DFT results

Q: What does hybrid DFT (HSE06) give for the point defect Rh_Cu in chalcopyrite copper indium disulfide (space group I-42d) (site fraction 1/8)?
A: The net spin moment of the cell is 2 μB and the largest spin moment on one atom is 1.315 μB.

Q: What does PBEsol+U give for Cl substituting for Br in CsScMnBr6 (space group P312) (5.56% Cl)?
A: The net spin moment of the cell is 15 μB and the largest spin moment on one atom is 4.608 μB.

Q: What does optB86b-vdW give for the point defect W_Si in magnesium metasilicate ilmenite (site fraction 1/8)?
A: The net spin moment of the cell is 1.999 μB and the largest spin moment on one atom is 1.611 μB.

Q: What does MS0 give for the point defect Cl_O (site 2 of 4) in TeSO4 (space group Cc) (site fraction 1/16)?
A: The net spin moment of the cell is 1 μB and the largest spin moment on one atom is 0.351 μB.

Task: estimate the DFT (PBEsol) result for the point defect Nb_Ca in calcium monoaluminate (space group P21/m) (site fraction 1/4).
Answer: net spin moment of the cell 1 μB and largest spin moment on one atom 0.585 μB

Q: What does DFT (PBEsol) give for a neutral Li interstitial in BiCrF6 (space group R-3) (32-atom cell)?
A: The net spin moment of the cell is 13 μB and the largest spin moment on one atom is 2.679 μB.

Q: What does r2SCAN+rVV10 give for the point defect Fe_Sb (3-fold site) in Sb2AsS2 (space group C2/m) (site fraction 1/12)?
A: The net spin moment of the cell is 5 μB and the largest spin moment on one atom is 3.534 μB.

Q: What does r2SCAN+rVV10 give for the point defect Se_Te in Li2MnTeO6 (space group R3) (site fraction 1/4)?
A: The net spin moment of the cell is 12 μB and the largest spin moment on one atom is 2.595 μB.

Task: estimate the vdW-DF-C09 result for the point defect Ti_V (site 1 of 2) in HfV2MoO6 (space group R3) (site fraction 1/8) (remark: doubtful).
Answer: net spin moment of the cell 7 μB and largest spin moment on one atom 1.970 μB

Task: estimate the r2SCAN+D3(BJ)-ATM result for the point defect Cl_S (site 2 of 6) in a sheet of W4MoS6Te4 (site fraction 1/18) (remark: doubtful: the run may have ended in a false, metastable or unconverged electronic or spin state).
Answer: net spin moment of the cell 0.000 μB and largest spin moment on one atom 0.000 μB

Q: What does DFT (r2SCAN) give for the point defect In_Mo in MgMoF6 (space group P-31c) (site fraction 1/6)?
A: The net spin moment of the cell is 9 μB and the largest spin moment on one atom is 1.208 μB.

Q: What does hybrid DFT (HSE06) give for the neutral point defect V_Na in RbNaMg2Bi2 (space group P4mm) (24-atom supercell) (remark: doubtful)?
A: The net spin moment of the cell is 1 μB.